First-principles data

Compound, Space group, Functional, out-of-plane (c-axis) ρλ product [10⁻¹⁶ Ω m²]
Zn3Al, P-6m2, DFT (r2SCAN), 5.537